Calculated properties

We ran DFT (PBEsol) on Rb4NaAgLi2Te4 [I-42m] and found that its isotropic aggregate V_S is 1.562 km s⁻¹ and its Debye temperature from elastic wave velocities is 162.0 K. When Ge₂LuO₈Ta [No. 82] is calculated with HSE06 hybrid DFT, the a is 4.843 angstrom and the lattice parameter c is 10.60 angstrom.